First-principles data

alpha-quartz silica, Oᵢ-Oᵢ pair, charge 0, spin 1, about C1 symmetry, nucleus: O with 2 Si at 1.61 to 1.62 Å, 3.2 Å from the atom with the most spin by PBEsol on HSE06 geometries => ¹⁷O A_iso -1.28 MHz, b(¹⁷O) in A∥ = a + 2b -1.21 MHz, e²qQ/h for ¹⁷O -5.29 MHz, atomic spin population (Voronoi partitioning) 0.011 electrons
β-gallium oxide, Vac_Ga, charge +1, spin 1, on the Ga site with 4 O at a mean 1.84 Å, about C1 symmetry, nucleus: O with 1 O at 1.31 Å and 1 Ga at 1.99 Å, 5.6 Å from the atom with the most spin by PBEsol on HSE06 geometries (remark: a lower, rearranged state exists; the state is in doubt) => ¹⁷O A_iso -9.67 MHz, b(¹⁷O) in A∥ = a + 2b -32.9 MHz, e²qQ/h for ¹⁷O -12.8 MHz, atomic spin population (Voronoi partitioning) 0.389 electrons
monoclinic hafnium oxide in #14, N_O-N_O pair, charge +3, spin 1/2, on the O site with 3 Hf at a mean 2.08 Å and the O site with 3 Hf at a mean 2.08 Å, about C1 symmetry, nucleus: O with 4 Hf at 2.03 to 2.32 Å, 3.59 Å from the atom with the most spin by PBEsol on HSE06 geometries => ¹⁷O A_iso -3.12 MHz, b(¹⁷O) in A∥ = a + 2b -2.01 MHz, e²qQ/h for ¹⁷O 0.81 MHz, atomic spin population (Voronoi partitioning) 0.014 electrons
rutile TiO2 in P42/mnm, Fe on Ti's site, charge +1, spin 3/2, about C2v symmetry, nucleus: O with 3 Ti at 1.93 to 1.98 Å, 3.49 Å from the atom with the most spin, mean of 2 alike by r2SCAN on HSE06 geometries (remark: this charge is never the stable one; the ground state is unsure; in a test radical the isotropic part was over 25% off the all-electron value) => ¹⁷O A_iso -0.76 MHz, b(¹⁷O) in A∥ = a + 2b -0.43 MHz
theta-alumina, Vac_Al, charge +2, spin 3/2, on the Al site with 4 O at a mean 1.77 Å, about C1 symmetry, nucleus: O with 3 Al at 1.76 to 1.84 Å, 7.68 Å from the atom with the most spin by hybrid DFT (HSE06) (remark: a lower, rearranged state exists; the state is in doubt; the ground state is unsure) => ¹⁷O A_iso -2.45 MHz, b(¹⁷O) in A∥ = a + 2b -1.71 MHz, e²qQ/h for ¹⁷O 4.03 MHz, electric field gradient asymmetry parameter 0.24, atomic spin population (Voronoi partitioning) 0.026 electrons, s contribution to the site's PAW-sphere spin magnetisation 0.001 electrons
HZO in #7, Vac_Zr-Vac_O pair, polar orthorhombic phase, Hf and Zr in alternate (001) planes, charge -3, spin 1/2, on the O site with 1 Hf and 2 Zr at a mean 2.11 Å, about C1 symmetry, nucleus: O with 2 Hf at 2.13 to 2.22 Å and 2 Zr at 2.13 to 2.33 Å, 2.13 Å from the atom with the most spin by hybrid DFT (HSE06) => ¹⁷O A_iso -15.9 MHz, b(¹⁷O) in A∥ = a + 2b -5.57 MHz, e²qQ/h for ¹⁷O -1.09 MHz, electric field gradient asymmetry parameter 0.67, atomic spin population (Voronoi partitioning) 0.085 electrons, s contribution to the site's PAW-sphere spin magnetisation 0.002 electrons
c-indium oxide, Hᵢ-Vac_In pair, charge -1, spin 1/2, on the In site with 6 O at a mean 2.19 Å, about C1 symmetry, nucleus: O with 4 In at 2.17 to 2.26 Å, 2.67 Å from the atom with the most spin by PBEsol on HSE06 geometries (remark: this charge is never the stable one) => ¹⁷O A_iso -6.75 MHz, b(¹⁷O) in A∥ = a + 2b -17.8 MHz, e²qQ/h for ¹⁷O -1.18 MHz, atomic spin population (Voronoi partitioning) 0.110 electrons
IGZO in #10, Oᵢ-Al_Ga pair, Ga and Zn ordered in rows, charge +1, spin 1/2, about Cs symmetry, nucleus: O with 1 O at 1.31 Å and 2 In at 2.27 Å, part of the defect, 1.31 Å from the atom with the most spin by DD-PBE0 on HSE06 geometries => ¹⁷O A_iso -33.7 MHz, b(¹⁷O) in A∥ = a + 2b -77.2 MHz, e²qQ/h for ¹⁷O 16.0 MHz, atomic spin population (Voronoi partitioning) 0.426 electrons
monoclinic zirconia, Vac_O-F_O pair, charge 0, spin 1/2, on the O site with 4 Zr at a mean 2.21 Å and the O site with 3 Zr at a mean 2.09 Å, about C1 symmetry, nucleus: O with 4 Zr at 2.13 to 2.31 Å, 3.95 Å from the atom with the most spin by PBEsol on HSE06 geometries => ¹⁷O A_iso -1.70 MHz, b(¹⁷O) in A∥ = a + 2b -2.91 MHz, e²qQ/h for ¹⁷O -1.25 MHz, atomic spin population (Voronoi partitioning) 0.040 electrons
wurtzite ZnO in P63mc, Al on Zn's site next to a vacancy of Zn, charge 0, spin 1/2, about C1 symmetry, nucleus: O with 3 Zn at 2.00 to 2.01 Å, with the most spin by PBEsol on HSE06 geometries => ¹⁷O A_iso -16.9 MHz, b(¹⁷O) in A∥ = a + 2b -58.1 MHz, e²qQ/h for ¹⁷O -3.10 MHz, atomic spin population (Voronoi partitioning) 0.407 electrons
α-quartz germanium dioxide, Vac_O-Vac_O pair, charge -1, spin 1/2, about C2 symmetry, nucleus: O with 2 Ge at 1.73 to 1.75 Å, 6.28 Å from the atom with the most spin, mean of 2 alike by PBEsol on HSE06 geometries => ¹⁷O A_iso -9.18 MHz, b(¹⁷O) in A∥ = a + 2b -0.61 MHz, e²qQ/h for ¹⁷O -7.44 MHz, atomic spin population (Voronoi partitioning) 0.005 electrons
hafnium silicate in #141, B_Si, charge +1, spin 1, about C2v symmetry, nucleus: O with 1 B at 1.41 Å and 2 Hf at 2.17 to 2.28 Å, 2.46 Å from the atom with the most spin, mean of 2 alike by DD-PBE0 on HSE06 geometries (remark: a lower, rearranged state exists) => ¹⁷O A_iso -4.80 MHz, b(¹⁷O) in A∥ = a + 2b 4.25 MHz, e²qQ/h for ¹⁷O -4.25 MHz, atomic spin population (Voronoi partitioning) 0.094 electrons